## GaSeCl [#11]
r2SCAN+D3(BJ) results
average distance from the Se site to its 3 nearest neighbors: 2.454 Å

## W3Te5Se [Cm]
r2SCAN+rVV10 results
average distance from the Se site to its 3 nearest neighbors: 2.536 Å